Calculated properties

With DFT-PBEsol, we obtain for Ti2HfO5 [#8] (+2.4% biaxial (001) strain at constant perpendicular cell length) a mean NN distance of 1.998 Å, a shortest center-to-vertex distance in the O coordination polyhedron of 1.842 Å and a distance from oxygen to the furthest atom in its first coordination sphere of 2.233 Å. With DFT (LDA), we obtain for Pd2Cu3 [#123] (sheared by +1.12% between the [110] and [001] axes) a mean NN distance of 2.494 Å, a shortest center-to-vertex distance in the Pd coordination polyhedron of 2.525 Å and a distance from palladium to the furthest atom in its first coordination sphere of 2.939 Å. With DFT-PBEsol, we obtain for a sheet of GeGaSbTe4 a mean NN distance of 2.861 Å, a thickness between the outermost atoms of 10.54 Å, a unit-cell parameter a of 4.100 Å and an average Ga-site bond length (6 nearest neighbors) of 2.877 Å. With DFT-PBEsol, we obtain for WC-type WN (-2.25% biaxial (0001) strain at constant perpendicular cell length) a mean NN distance of 2.157 Å, a shortest center-to-vertex distance in the W coordination polyhedron of 2.157 Å and a distance from tungsten to the furthest atom in its first coordination sphere of 2.157 Å. With DFT-PBE, we obtain for NdLa [#166] (+1.5% biaxial (0001) strain at constant perpendicular cell length) a mean NN distance of 3.715 Å, a shortest center-to-vertex distance in the La coordination polyhedron of 3.715 Å and a distance from lanthanum to the furthest atom in its first coordination sphere of 3.737 Å. With DFT-PBEsol, we obtain for PtS [P42/mmc] (+1.5% biaxial strain in the (100) plane, other dimensions held) a mean NN distance of 2.329 Å, a shortest center-to-vertex distance in the Pt coordination polyhedron of 2.327 Å and a distance from platinum to the furthest atom in its first coordination sphere of 2.335 Å. With DFT-PBEsol, we obtain for NaCrSe2 [#166] (uniaxial strain ∥ [1-100]: +1.5%, transverse dimensions constant) a mean NN distance of 2.642 Å, a shortest center-to-vertex distance in the Cr coordination polyhedron of 2.535 Å and a distance from chromium to the furthest atom in its first coordination sphere of 2.549 Å. Calculations on Li2NiIn [#216] (fixed Li2PdIn cell) with DFT-PBEsol yield a mean NN distance of 2.733 Å and an average Ni-site bond length (8 nearest neighbors) of 2.733 Å. Calculations on W3Nb2 [#69] (fixed W3Mo2 cell) with DFT-PBE yield a mean NN distance of 2.720 Å and an average Nb-site bond length (8 nearest neighbors) of 2.775 Å. With DFT-PBE, we obtain for GeSi5N8 [Pm] (-3.6% biaxial strain in the (001) plane, other dimensions held) a mean NN distance of 1.713 Å, a shortest center-to-vertex distance in the Ge coordination polyhedron of 1.776 Å and a distance from germanium to the furthest atom in its first coordination sphere of 1.811 Å. With DFT-PBE, we obtain for Pb2GeSiO8 [#47] (fixed Sn2GeSiO8 cell) a mean NN distance of 1.867 Å and an average Pb-site bond length (6 nearest neighbors) of 2.109 Å. Calculations on In4Al2N3P3 [#8] (sheared by +6.75% between the [010] and [100] axes) with DFT-PBE yield a mean NN distance of 2.134 Å, a shortest center-to-vertex distance in the Al coordination polyhedron of 1.878 Å and a distance from aluminum to the furthest atom in its first coordination sphere of 2.010 Å.